Calculated properties

Compound & System & Method & Remark & ¹⁷O C_Q [MHz] \\
\hline
low-density amorphous InGaZnO$_{4}$ (5.53 g/cm³) & O atom (bonded to 2 Ga and 2 Zn at 1.88 to 2.23 Å), melt-quench model no. 2, without defects & LAK on r2SCAN geometries & such values missed their lab check; a learned potential made the glass & 3.86 \\